first transition state in the aqueous cleavage of the Si-Si bond of SiH2(SiH3)-SiH3 (a cluster model of silicon) by NH2O⁻, 3 further explicit waters, etchant at 1 mol/L, associative path; at this point: Si-O forms
functional: B3LYP-D4/C-PCM
Si-Si distance (bond to the leaving group): 2.341 Å
magnitude of the imaginary frequency: 44 cm-1
Si-O distance (forming bond): 2.406 Å
angle between the forming bond and the bond to the leaving group: 79 degrees

gaseous 1,4-di-tert-butyl-1,4-diazabutadiene (tBu-dad), C atom (bonded to 3 H and C; one of 6 alike), single molecule in vacuum
functional: r2SCAN on r2SCAN+rVV10 geometries
Bader charge of C (ground state): 0.07 e
Bader charge of C (with the core hole, counting its charge): -1.08 e
range of the initial-state C 1s shifts over the like atoms (highest less lowest): 0.06 eV

8-formula-unit CaTiO3 perovskite supercell with 1 La substituted for Ca and 1 Ga for Ti, space group P1, single quasi-random configuration, relaxed stress-free cell, referred to pseudocubic axes a ≤ b ≤ c
functional: DFT (PBEsol)
remark: not checked against measurements; includes local shifts around the defects
mean polar displacement of Ti along a: 0.003 Å
mean polar displacement of Ti along b: 0.007 Å
mean polar displacement of Ti along c: 0.032 Å

ZrO2:Mg (Pca2₁, 6.25% cation-site substitution, 3.12% of O sites vacant for charge balance), at zero stress, single quasirandom Zr30Mg2O62 supercell without domain walls, tensor axes: 1 long axis, 3 along P (P = 0 in fluorite)
functional: r2SCAN+rVV10
remark: not checked against measurements
piezoelectric constant e33: -0.63 C/m²
piezoelectric constant e31: 0.30 C/m²
piezoelectric constant e32: -1.46 C/m²
piezoelectric constant e15: 0.06 C/m²
piezoelectric constant e24: 0.92 C/m²

clean (-111) face of HfO2 in the monoclinic phase, Cl atom (bonded to B) of intact adsorbed BCl3, θ = 0.76 nm⁻²
functional: HSE06 ΔSCF on r2SCAN+rVV10 geometries
remark: not checked against measurements
core-level Cl 2p3/2 binding-energy shift (relative to Cl bonded to B in gaseous BCl3): -2.59 eV

IGZO (ZnInGaO4) (R3m), point defect La_Zn, ordered model, q = +1, n_def = 1×10²⁰ cm⁻³, T = 300 K, BTE-RTA without phonon-carrier scattering
functional: PBEsol (partly with r2SCAN force constants) + T-matrix and Boltzmann transport
remark: the same calculation in r2SCAN missed its lab check on dopants that give free carriers; the defect's scattering is probably a little low; the real, disordered material conducts heat much less well
phonon frequency (below which 50% of the heat is carried): 1.3 THz
phonon mean free path (below which 50% of the heat is carried): 80 nm

AlCTi2 (P63/mmc), point defect H_i, alternative low-energy position, H with 3 Ti, 3 Al and 1 C neighbors, 2.07 Å from the closest Ti site of the perfect crystal
functional: DFT (r2SCAN)
shortest H-Ti distance: 2.04 Å
shortest H-Al distance: 2.21 Å
shortest H-C distance: 2.33 Å

the gas-phase dissociation SiCl2(OSiH3)⁺ → SiCl(OSiH3) + Cl⁺
functional: ωB97M-V//ωB97X-D3(BJ)
remark: not checked against measurements
dissociation energy at 0 K: 8.44 eV